[r²SCAN] Pd4Al (No. 87): mean atomic volume = 14.6 Å³/atom
[r²SCAN] Ba2Al2GeO3 (No. 155): formation enthalpy = -2.27 eV/atom
[r²SCAN] ThMo6Te8 (No. 148): theoretical density = 8.04 g/cm3, energy above the convex hull of competing phases = 47 meV/atom, atomization energy per atom = 4.31 eV/atom
[r²SCAN+U] CsNaMnAs2O6 (No. 4): mean atomic volume = 18.4 Å³/atom
[r²SCAN] Sr7BeTa32O88 (P1): theoretical density = 7.76 g/cm3, energy above the convex hull of competing phases = 14 meV/atom
[r²SCAN] Na3YIn2S6 (No. 12): theoretical density = 3.72 g/cm3, energy above the convex hull of competing phases = 22 meV/atom, atomization energy per atom = 3.92 eV/atom
[r²SCAN] BaHfZrOs3PtAl2 (No. 59): mean atomic volume = 19.7 Å³/atom
[r²SCAN+rVV10] Ba5AgSi2O (No. 140): total magnetic moment per atom = 0.00 μ_B/atom
[r²SCAN] LaHg11 (I41/amd): formation enthalpy = -0.09 eV/atom
[PBEsol] PtReN2 (No. 194), (10-10)-oriented surface: work function = 5.34 eV
[r²SCAN] Cu2MoO4 (P4/nbm): calculated E_g = 1.07 eV
[r²SCAN] IrPt3Si2 (No. 122): mean atomic volume = 15.1 Å³/atom
[DD-r²SCANH with spin-orbit coupling] ordered Hg0.2Cd0.8S (No. 160): difference between the lowest direct and fundamental band gaps (E_dir − E_g) in DD-r2SCANH = 0.00 eV
[r²SCAN] ferroelectric orthorhombic hafnium(IV) oxide: flatness of the equilibrium crystal shape = 1.14
[HSE06] AcVO3 (No. 15): formation enthalpy = -3.24 eV/atom
[r²SCAN] Si3N4 (P2/m): bulk elastic modulus = 172 GPa [measured: Si3N4 (β, P63/m): bulk modulus = 234 GPa]
[HSE06] CsCuMgTe2 (No. 67): calculated direct band gap = 2.75 eV, calculated band gap with SOC = 2.50 eV
[r²SCAN] NbNi2Si2 (No. 139): formation enthalpy = -0.60 eV/atom
[HSEsol] K5Pb3CuI12 (No. 6): formation enthalpy = -1.09 eV/atom
[the study of a defect (r²SCAN+rVV10, against HSE06's band edges)] RhSnBr5 (No. 4), indium replacing tin: defect formation energy at mid-gap under the most favorable growth conditions = 1.30 eV
[r²SCAN] Sr3ZrTi2N6 (Pmmn): calculated direct band gap = 1.29 eV
[r²SCAN] La2NiCu2 (No. 63): total magnetic moment per atom = 0.00 μ_B/atom
[HSE06] Hg5(SO4)S4 (No. 1): calculated direct band gap = 2.59 eV
[r²SCAN+U] YWO4 (No. 65): bulk elastic modulus = 195 GPa